DFT results

- gaseous SiCl(SMe), name: chloro(methanethiolato)silicon: ωB97M-V//ωB97X-D3(BJ) (remark: not checked against measurements) first adiabatic ionization energy 8.79 eV